reaction AlI3* → AlI2* + I* on Al-terminated γ-TiAl(110) precovered with 4.4 N(CH3)2 per nm², 1.37 nm² cell
functional: rev-vdW-DF2
remark: the saddle has no imaginary mode on a rigid slab; the layer rearranges into a higher form than its reference, and a lower one may exist
Al-I distance in the transition state (breaking bond): 2.98 Å
net Bader charge on the adsorbate in the transition state: -0.19 e
zero-point correction to the forward barrier: -0.01 eV

the reaction AlHI2* → AlHI* + I* on Al-terminated NiAl(100)
functional: rev-vdW-DF2
remark: the saddle has no imaginary mode on a rigid slab; an earlier saddle may be higher
Al-I distance in the transition state (breaking bond): 3.61 Å
net Bader charge on the adsorbate in the transition state: -1.25 e
zero-point correction to the forward barrier: -0.01 eV